Calculated properties

According to rev-vdW-DF2//r²SCAN+rVV10, the reaction O-H* + Hf(MeCp)2Me(OMe) → O-Hf(MeCp)2(OMe)* + CH4 (Hf(MeCp)2Me(OMe) = methoxo(methyl)bis(methylcyclopentadienyl)hafnium) at a full inhibitor layer of ethanol (bound by EtOH + OH* → C2H5O* + H2O; 5.9 per nm²) on amorphous HfO$_2$ surface bearing 6.7 OH groups per nm² (1.19 nm² of surface per supercell) (remark: not checked against measurements; a surface atom is drawn up, over an unknown barrier; one patch of a glass that a learned potential made) has an energy of the adsorbed products relative to the separated reactants of -0.03 eV and a reaction energy from the separated reactants to the separated products of 0.17 eV.